First-principles data

r2SCAN-D4//ωB97X-D3(BJ) predicts that the gas-phase dissociation AsMe2(OSiMe3) → AsMe(OSiMe3) + CH3 (remark: not checked against measurements) has a bond dissociation energy at 0 K of 2.49 eV. HSE06 predicts that Co replacing Hf (CoHf) in HfZrO4 (hafnium zirconate) in Pc (polar orthorhombic phase, Hf and Zr in alternate (001) planes, charge +1, spin 1, about C1 symmetry, nucleus: O with 1 Co at 1.94 Å, 1 Hf at 2.07 Å and 1 Zr at 2.20 Å, 1.94 Å from the atom with the most spin) (remark: a lower, rearranged state exists; the ground state is unsure) has a principal ¹⁷O hyperfine value (smallest in size) of 4.10 MHz, a principal ¹⁷O hyperfine value (middle in size) of -5.04 MHz, a principal ¹⁷O hyperfine value (largest in size) of -23.5 MHz and a core-polarization part of the isotropic ¹⁷O hyperfine coupling of 1.93 MHz. PBEsol on r2SCAN geometries gives substitutional Zr on the Mo site in amorphous Mo2C (averaged over sites) (remark: not checked against measurements; a learned potential made the glass; only 2 sites gave a value; sites were chosen for an easy hop of the host's atom) a binding energy to a neighbouring Mo vacancy (positive if they attract) of 0.54 eV, a barrier to hop into a neighbouring Mo vacancy of 0.69 eV and an activation energy of the vacancy hop relative to Mo's own (barrier difference less binding) of -0.99 eV. PBEsol predicts that the P21/c monoclinic phase of HfO2 with La dopants on 9.38% of cation sites and V co-dopants on 9.38% (zero external stress, random alloy modelled by one Hf26La3V3O64 SQS) (remark: not checked against measurements; the polar phase is strongly distorted) has an energy relative to the polar Pca21 phase of -2.1 meV per formula unit. r2SCAN+rVV10//rev-vdW-DF2 predicts that WOCl3 on the Si-precovered (14.5 atoms nm⁻²), Si-terminated tetragonal WSi2(112) surface (periodic surface cell of 1.24 square nanometres) (remark: the same calculation in rev-vdW-DF2 missed its lab check on clean surfaces; the surface itself rearranges; the layer rearranges into a lower form than its reference; an adsorbed state may be short-lived; the search may have missed a lower arrangement of the layer) has a change in adsorption energy from the clean surface (positive if weaker) of 0.47 eV. rev-vdW-DF2 predicts that H2* → 2 H* on silicon-terminated Mo3Si(110) precovered with 8.9 silicon atoms per square nanometre (periodic surface cell of 1.35 square nanometres) (remark: this method missed its lab check on clean surfaces' barriers; DFT didn't follow the whole path; it binds differently on the clean surface) has an energy of the transition state less that on the clean surface, both relative to the gas of 0.48 eV. r²SCAN gives a Zn atom (bonded to 4 O; 3.87 Å from the defect) at an O vacancy (charge 0; the missing O was bonded to 1 Ga and 3 Zn; nearest metals Zn at 1.4 Å, Zn at 1.8 Å, Zn at 1.9 Å, Ga at 3.0 Å and Zn at 3.4 Å) in amorphous GaZnO_x (Ga/Zn = 1/5) (remark: not checked against measurements; a learned potential made the glass; includes a lasting rearrangement of the glass; with the core hole its sign may differ) an initial-state Zn 1s binding-energy shift (relative to its element's mean in the defect-free film) of -0.59 eV and an initial-state Zn 1s binding-energy shift (relative to the same atom without the defect) of 0.03 eV. r2SCAN molecular dynamics predicts that the recoil ejection of Al(OH) from the surface of AlN(0001) terminated by OH on 75 % and H2O on 25 % of the top-layer Al atoms (COM kick to Al(OH) along the outward normal, E_recoil = 12.62 eV, 3 Al-N bonds to slab, group's Al at depth 2.28 Å from topmost atom, A_cell = 1.00 nm², T = 0 K, one run) (remark: may be off, as the trajectory didn't conserve energy well) has a greatest force pulling the Al(OH) back of 6.75 eV/Å, a rise of the Al(OH) at the greatest force of 1.04 Å, an angle of its flight from the normal (as the Al(OH) comes clear) of 1 degrees, a kinetic energy of its lateral motion (as the Al(OH) comes clear) of 0.00 eV, a kinetic energy of its rotation and vibration (as the Al(OH) comes clear) of 0.13 eV and a kinetic energy of the slab (as the Al(OH) comes clear) of 1.38 eV. DD-r2SCAN gives a pair made of S replacing O and Lu replacing Hf (SO–LuHf) in monoclinic hafnium(IV) oxide (energetically preferred configuration in each charge state) (remark: not checked against measurements) a relaxation volume (charge +3, Fermi level at the valence band top) of 9.4 Å³, a relaxation volume (charge +3, Fermi level at the conduction band bottom) of 13.1 Å³, a slope of the formation energy with tensile biaxial strain in the (001) plane (charge +3, Fermi level at the valence band top) of -273 meV/% and a slope of the formation energy with tensile strain under uniaxial stress along [100] (charge +3, Fermi level at the valence band top) of -26 meV/%. DD-r2SCAN gives Ag replacing Si (AgSi) in 3C-carborundum in F-43m (total magnetic moment 3 μB for q = 0 and 2 μB for q = -1) (remark: the spin is unsure; such values missed their lab check) a vertical emission energy if radiative (electron capture at charge 0) of 0.56 eV, a vertical photoionization energy (electron release from charge -1) of 1.08 eV, a vertical emission energy if radiative (hole capture at charge -1) of 1.52 eV and a vertical photoionization energy (hole release from charge 0) of 2.05 eV. HSE06 on r2SCAN geometries gives an O atom (bonded to 1 In, 1 Ga and 2 Zn; 2.83 Å from the defect) at an O vacancy (charge 0; the missing O was bonded to 2 Ga and 1 Zn; nearest metals Ga at 1.5 Å, Ga at 1.5 Å, Zn at 2.0 Å, Ga at 2.9 Å and Zn at 3.5 Å) in amorphous phase of In-Ga-Zn-O with 1:3:2 cation stoichiometry (remark: such values missed their lab check; a learned potential made the glass) a quadrupole coupling C_Q of ¹⁷O of 4.17 MHz. DD-RSH-CAM predicts that Pd replacing Sb (PdSb) in orthorhombic diantimony triselenide (substitutional on Wyckoff letter c (multiplicity 4), selenium coordination number 5, mean neighbour distance 2.84 Å) has a distance from the Pd atom to its nearest neighbour, Se (charge +1) of 2.42 Å, a displacement of the Pd atom from the lattice site (charge +1) of 0.30 Å, a distance from the Pd atom to its nearest neighbour, Se (charge 0) of 2.51 Å, a displacement of the Pd atom from the lattice site (charge 0) of 0.31 Å, a distance from the Pd atom to its nearest neighbour, Se (charge -1) of 2.50 Å and a displacement of the Pd atom from the lattice site (charge -1) of 0.16 Å.